Calculations on an O atom (bonded to 2 In, 1 Ga and 1 Zn at 1.88 to 2.36 Å) in amorphous InGaZnO$_4$ cooled from the melt at 270 K/ps (non-defective cell, melt-quench realization 7) with HSE06 on r2SCAN geometries (remark: such values missed their lab check; a learned potential made the glass) yield a ¹⁷O quadrupole coupling C_Q (eQV_zz/h) of 2.93 MHz.